Simulation summary

Formula, Space group, Theory, "Energy of mixing ΔE_mix (reference states: Ba2SrNBi and Ba2CaNBi, both in space group P4/mmm) [meV atom⁻¹]"
Ba4SrCaN2Bi2, Cmmm, GAM, -1.779